Task: estimate the r2SCAN result for a Nb substitutional on Ba (site 1 of 3) in hexagonal perovskite Ba₅Ta₄O₁₅ (on 1 of 5 sublattice sites) (remark: doubtful: the cell isn't fully relaxed).
Answer: M_tot per cell 1 μB and highest spin moment of any atom 0.597 μB

Task: estimate the r²SCAN+rVV10 result for a Cr substitutional on Mn in TaNbMoMn (P4mm) (on 1 of 8 sublattice sites).
Answer: density of states within about 0.4 eV of the Fermi energy 0.637 states/eV per atom

Task: estimate the r2SCAN result for a Cr substitutional on Mo in ZrWMo₂S₈ (P-6m2) (on 1 of 6 sublattice sites).
Answer: density of states within about 0.4 eV of the Fermi energy 0.144 states/eV per atom

Q: What does TASK give for the (001) surface of GaAl4N5 (Immm) (21.7 Å film)?
A: The electron affinity (EA) is 2.17 eV.